First-principles data

Formula	Symmetry	Case	Method	Remark	Result
4H-SiC	-	Mg_Si–Al_Si, 4H polytype, charge 0, spin 3/2, on the hexagonal site of Si and the quasi-cubic site of Si, about Cs symmetry, nucleus: Si with 4 C at 1.86 to 1.89 Å, 3.69 Å from the atom with the most spin, mean of 2 alike	DD-PBE0 on HSE06 geometries	-	integrated spin magnetization in the atom's Voronoi volume 0.004 electrons
Si-I	-	Ge_Si–Au_Si, charge +1, spin 1, about Cs symmetry, nucleus: Si with 3 Si at 2.34 to 2.36 Å and 1 Au at 2.43 Å, 2.43 Å from the atom with the most spin	DD-PBE0 on HSE06 geometries	the ground state is unsure	integrated spin magnetization in the atom's Voronoi volume 0.249 electrons
zinc-blende SiGe	-	Co_Si, an ordered alloy, charge -2, spin 3/2, about Td symmetry, nucleus: Si with 4 Ge at 2.39 to 2.41 Å, 3.92 Å from the atom with the most spin, mean of 12 alike	r2SCAN on HSE06 geometries	-	integrated spin magnetization in the atom's Voronoi volume 0.021 electrons
m-HfO2	-	H_i–W_Hf, charge +1, spin 1, about C1 symmetry, nucleus: Hf with 7 O at 2.04 to 2.25 Å, 3.36 Å from the atom with the most spin, the higher in isotropic coupling's size of 2 such	r2SCAN on HSE06 geometries	-	integrated spin magnetization in the atom's Voronoi volume 0.007 electrons
c-In2O3	-	Mo_In, charge +2, spin 1/2, on the In site with 6 O at a mean 2.19 Å, about C2 symmetry, nucleus: Mo with 6 O at 1.87 to 2.19 Å, part of the defect and with the most spin	PBEsol on HSE06 geometries	-	integrated spin magnetization in the atom's Voronoi volume 0.628 electrons
wurtzite GaN	P63mc	F on N's site next to Fe on Ga's site, charge +1, spin 2, about Cs symmetry, nucleus: Fe with 3 N at 1.94 to 1.95 Å, part of the defect and with the most spin	DFT-HSE06	-	integrated spin magnetization in the atom's Voronoi volume 3.639 electrons; s-orbital spin population in the atom's PAW sphere 0.017 electrons; atomic p spin population ρp (PAW sphere) 0.063 electrons; integrated d spin density inside the atomic PAW sphere 3.478 electrons
zinc-blende GaP	F-43m	N on P's site next to S on P's site, charge 0, spin 1/2, about Cs symmetry, nucleus: Ga with 1 N at 2.05 Å, 2 P at 2.43 to 2.44 Å and 1 S at 2.59 Å, with the most spin	DD-PBE0 on HSE06 geometries	this charge is never the stable one	integrated spin magnetization in the atom's Voronoi volume 0.185 electrons
rutile SnO2	P42/mnm	Co on Sn's site, charge +1, spin 1, about C2v symmetry, nucleus: Sn with 6 O at 2.04 to 2.13 Å, 3.58 Å from the atom with the most spin, mean of 2 alike	DFT-HSE06	the ground state is unsure	integrated spin magnetization in the atom's Voronoi volume 0.000 electrons; atomic p spin population ρp (PAW sphere) -0.001 electrons; integrated d spin density inside the atomic PAW sphere -0.001 electrons
wurtzite AlN	P6_3mc	Ni_Al, charge -2, spin 1/2, about Cs symmetry, nucleus: Ni with 4 N at 2.06 to 2.18 Å, part of the defect and with the most spin	r2SCAN on HSE06 geometries	-	integrated spin magnetization in the atom's Voronoi volume 0.954 electrons
ZrHfO4	Pc	H_i–Sc_Hf, polar orthorhombic phase, Hf and Zr in alternate (001) planes, charge +1, spin 1/2, about C1 symmetry, nucleus: Hf with 7 O at 2.02 to 2.26 Å, 2.26 Å from the atom with the most spin	r2SCAN on HSE06 geometries	-	integrated spin magnetization in the atom's Voronoi volume -0.012 electrons
monoclinic ZrO2	P2_1/c	Ti_Zr–Ga_Zr, charge 0, spin 1/2, about C1 symmetry, nucleus: Ti with 7 O at 1.85 to 2.48 Å, part of the defect, 1.96 Å from the atom with the most spin	DFT-HSE06	a lower, rearranged state exists	integrated spin magnetization in the atom's Voronoi volume -0.035 electrons; s-orbital spin population in the atom's PAW sphere -0.002 electrons; atomic p spin population ρp (PAW sphere) -0.003 electrons; integrated d spin density inside the atomic PAW sphere -0.036 electrons
hexagonal La2O3	-	N_O–Ge_La, charge +1, spin 1/2, on the O site with 4 La at a mean 2.39 Å, about C1 symmetry, nucleus: La with 6 O at 2.33 to 2.64 Å and 1 N at 3.26 Å, 3.26 Å from the atom with the most spin	PBEsol on HSE06 geometries	this charge is never the stable one	integrated spin magnetization in the atom's Voronoi volume -0.001 electrons
alpha-quartz SiO2	P3_221	Sn_Si–Hf_Si, charge -1, spin 1/2, about C1 symmetry, nucleus: Sn with 4 O at 1.99 to 2.06 Å, part of the defect and with the most spin	DD-PBE0 on HSE06 geometries	a lower, rearranged state exists	integrated spin magnetization in the atom's Voronoi volume 0.478 electrons
zinc-blende InP	F-43m	P on In's site next to Si on In's site, charge +2, spin 1/2, about Cs symmetry, nucleus: P with 1 Si at 2.29 Å and 3 In at 2.62 Å, 3.78 Å from the atom with the most spin	PBEsol on HSE06 geometries	-	integrated spin magnetization in the atom's Voronoi volume 0.033 electrons
zircon-type HfSiO4	-	Ti_Hf–La_Hf, charge +1, spin 1, about C1 symmetry, nucleus: Hf with 8 O at 2.04 to 2.29 Å, 8.56 Å from the atom with the most spin	r2SCAN on HSE06 geometries	-	integrated spin magnetization in the atom's Voronoi volume -0.011 electrons
β-Si3N4	-	Bi_Si, charge 0, spin 1/2, about Cs symmetry, nucleus: Si with 4 N at 1.71 to 1.73 Å, 4.22 Å from the atom with the most spin, mean of 2 alike	DFT-HSE06	this charge is never the stable one	integrated spin magnetization in the atom's Voronoi volume 0.002 electrons; s-orbital spin population in the atom's PAW sphere 0.001 electrons; atomic p spin population ρp (PAW sphere) 0.001 electrons